Computed values

formula  space group  system  method  result
Ti4Mo2Ge3C3  C2/c, #15  -  DFT (r2SCAN)  Ti 3d PDOS at E_F (states/eV/Ti atom) 0.77; Mo 4d PDOS at E_F (states/eV/Mo atom) 0.76; Ge 4s PDOS at E_F (states/eV/Ge atom) 0.024; Ge 4p PDOS at E_F (states/eV/Ge atom) 0.23; C 2p PDOS at E_F (states/eV/C atom) 0.076
Ti4NbRu5  P4/mmm  -  DFT (r2SCAN)  E_f -0.72 eV atom⁻¹
C30H32N2O2S2Si2  P-1  -  r2SCAN+rVV10  electron effective mass along [1−10] 1.5 m₀; conduction-band effective mass at 19° from the normal to the (001) plane 31 m₀
KYGeSe4  P2_1, #4  -  r2SCAN+rVV10  average Bader volume of K 22.1 Å3; average Bader volume of Y 15.6 Å3; average Bader volume of Ge 14.6 Å3; average Bader volume of Se 36.0 Å3
Cs2NpTa3O12  R-3m, #166  237Np Mössbauer effect  DFT (r2SCAN)  Np IS vs. NpAl2 -83 mm/s; quadrupolar coupling constant at the Np nucleus 5.01 mm/s; electric field gradient (EFG) V_zz at neptunium nuclei 2.56 ×10²¹ V/m²; Np-site field-gradient asymmetry parameter 0.00
La2CoGaBi  P4/mmm, #123  -  r2SCAN+rVV10  La 5d orbital occupancy per atom 2.2; centre of gravity of the occupied La 5d states with respect to the Fermi energy -2.46 eV; La 4f orbital occupancy per atom 0.2; centre of gravity of the occupied La 4f states with respect to the Fermi energy -1.63 eV; Co 3d orbital occupancy per atom 7.9; centre of gravity of the occupied Co 3d states with respect to the Fermi energy -2.09 eV
KLi4NbO5  P-1, #2  -  DFT (r2SCAN)  C11 207 GPa; C12 48.2 GPa; C13 45.7 GPa; C22 151 GPa; C23 30.0 GPa; C33 112 GPa
HfTiPdAu  P4mm  -  DFT (r2SCAN)  E_f -0.57 eV atom⁻¹
Y3AmS6  P2_1/m, #11  -  DFT (r2SCAN)  Bader partial charge averaged over Y sites 2.04 e; Bader partial charge averaged over Am sites 1.79 e; Bader partial charge averaged over S sites -1.32 e
BaMnGe2S6  C2/c  -  DFT (r2SCAN)  conduction-band effective mass 0.98 m₀
Ni9CuAl2  P4/mmm, #123  -  DFT (r2SCAN)  Re(ε) at 633 nm -9.7; absorptive part ε_2 of the complex permittivity for 633 nm light 21
AlVCl6  C2/c, #15  -  r2SCAN+U+rVV10  effective hole mass parallel to b 6.3 m₀; a-axis hole effective mass 12 m₀; hole mass parallel to the c-axis 32 m₀
AgC4N3  Ima2, #46  -  hybrid DFT (HSE06)  theoretical bandgap 4.67 eV
C16H12Cl2O2S  P-1, #2  -  hybrid DFT (HSE06)  theoretical bandgap 3.48 eV
SrZnOSe  Cmc2_1, #36  -  DFT (r2SCAN)  magnitude of e²qQ/h at the Zn site 20.7 MHz; highest Zn NQR frequency 6.09 MHz; electric field gradient (EFG) V_zz at oxygen nuclei 7.07 ×10²¹ V/m²; O-site field-gradient asymmetry parameter 0.55; magnitude of e²qQ/h at the O site 4.38 MHz; highest O NQR frequency 1.25 MHz
MnGe2Te2F2  P-4m2, #115  -  DFT (r2SCAN)  magnetic moment per atom 0.00 μB/atom